DFT results

| formula | symmetry | case | method | remark | result |
|---|---|---|---|---|---|
| MgO | Fm-3m | C on O's site, net spin 0 μB at charge +4 and 1 μB at charge +3 | DD-r2SCAN | it has rearranged away from the named sites; one charge is never the lowest (negative U); an unsure charge correction | mass-weighted displacement ΔQ between the charge states (+4/+3) 4.24 amu^½ Å; largest displacement of an atom between the charge states (+4/+3) 0.53 Å |
| wurtzite BeO | P63mc | B on Be's site, net spin 1 μB at charge 0 and 0 μB at charge -1 | DD-r2SCAN | one charge is never the lowest (negative U) | mass-weighted displacement ΔQ between the charge states (0/-1) 1.58 amu^½ Å; largest displacement of an atom between the charge states (0/-1) 0.27 Å |
| β-Ga2O3 | C2/m | N on O's site next to a vacancy of Ga, on the Ga site with 4 O neighbours at a mean 1.84 Å and the O site with 3 Ga neighbours at a mean 1.87 Å, net spin 0 μB at charge -2 and 1 μB at charge -3 | DD-r2SCAN | one charge is never the lowest (negative U); the pair isn't bound at some charges | mass-weighted displacement ΔQ between the charge states (-2/-3) 5.20 amu^½ Å; largest displacement of an atom between the charge states (-2/-3) 0.64 Å |
| monoclinic IGZO (InGaZnO$_4$) | P2/m | F interstitial defect neighboring a Mg-for-Zn substitution, cation-ordered structure, total magnetic moment 1 μB for q = 0 and 0 μB for q = -1 | DD-r2SCAN | the same atoms are lower as another defect | mass-weighted displacement ΔQ between the charge states (0/-1) 5.24 amu^½ Å; largest displacement of an atom between the charge states (0/-1) 0.54 Å |
| alpha-alumina | R$\bar{3}$c | Tc-for-Al substitution, net magnetization 1 μB (q = +3), 2 μB (q = +2) | DFT-r2SCAN | one charge would lose its carrier to a band | mass-weighted displacement ΔQ between the charge states (+3/+2) 0.99 amu^½ Å; largest displacement of an atom between the charge states (+3/+2) 0.11 Å |
| monoclinic ZrO2 | P21/c | Tc on Zr's site, net spin 2 μB at charge -3 and 1 μB at charge -4, in a metastable form at charge -3 | DFT-r2SCAN | one charge is never the lowest (negative U) | mass-weighted displacement ΔQ between the charge states (-3/-4) 7.89 amu^½ Å; largest displacement of an atom between the charge states (-3/-4) 0.91 Å |
| beta-Si3N4 | P63/m | C on Si's site next to a vacancy of N, on the N site with 3 Si neighbours at a mean 1.73 Å, net spin 1 μB at charge +2 and 0 μB at charge +1 | DD-r2SCAN | one charge is never the lowest (negative U) | mass-weighted displacement ΔQ between the charge states (+2/+1) 2.85 amu^½ Å; largest displacement of an atom between the charge states (+2/+1) 0.35 Å |
| HZO (HfZrO$_4$) | Pc | zirconium–oxygen divacancy, O site, CN = 2 Hf + 2 Zr, ⟨d⟩ = 2.19 Å, M = 0 μB (q = +2) and 1 μB (q = +1), metastable geometry for q = +1 | DFT-r2SCAN | - | mass-weighted displacement ΔQ between the charge states (+2/+1) 6.64 amu^½ Å; largest displacement of an atom between the charge states (+2/+1) 1.08 Å |